First-principles data

compound & system & functional & remark & electromechanical coupling coefficient k_t² [%] \\
\hline
Li/P co-substituted wurtzite GaN with cation-site fractions of 8.33% Li and 8.33% P & σ = 0, single SQS configuration, Ga40Li4P4N48 & LDA & not checked against measurements; functionals disagree widely & 0.7 \\
hexagonal wurtzite Al0.75Sc0.25N having Be on 12.5% of its cation sites and compensating vacancies on 4.17% of its N sites & σ = 0, single SQS configuration, Al30Sc12Be6N46 & PBEsol & the same calculation in r2SCAN+rVV10 missed its lab check; functionals disagree widely & 20.2 \\